DFT results

At the r2SCAN level, InLaNY2 (P4/mmm) shows a computed band-gap energy of 0.0 eV.